{"compound": "amorphous Ga-Zn oxide (Ga:Zn = 5:1)", "system": "12 Zn atoms, defect-free, quenched sample 6", "method": "r2SCAN with semicore states", "remark": "such values missed their lab check; a learned potential made the glass", "mean size of the quadrupole coupling C_Q of ⁶⁷Zn (over all) [MHz]": 20.5, "mean size of the quadrupole coupling C_Q of ⁶⁷Zn (over the 6 bonded to 4 O) [MHz]": 17.8, "mean size of the quadrupole coupling C_Q of ⁶⁷Zn (over the 4 bonded to 5 O) [MHz]": 22.2}
{"compound": "non-crystalline In–Ga–Zn oxide with [In]:[Ga]:[Zn] = 5:1:6", "system": "36 Zn atoms, quenched, defect-free, sample ID 5", "method": "LAK on r2SCAN geometries", "remark": "such values missed their lab check; a learned potential made the glass", "mean size of the quadrupole coupling C_Q of ⁶⁷Zn (over all) [MHz]": 22.2, "mean size of the quadrupole coupling C_Q of ⁶⁷Zn (over the 3 bonded to 3 O) [MHz]": 53.8, "mean size of the quadrupole coupling C_Q of ⁶⁷Zn (over the 22 bonded to 4 O) [MHz]": 20.5, "mean size of the quadrupole coupling C_Q of ⁶⁷Zn (over the 11 bonded to 5 O) [MHz]": 17.2}
{"compound": "amorphous In-Zn oxide (In:Zn = 1:1)", "system": "36 Zn atoms, defect-free, quenched sample 7", "method": "LAK on r2SCAN geometries", "remark": "such values missed their lab check; a learned potential made the glass", "mean size of the quadrupole coupling C_Q of ⁶⁷Zn (over all) [MHz]": 21.0, "mean size of the quadrupole coupling C_Q of ⁶⁷Zn (over the 35 bonded to 4 O) [MHz]": 20.8}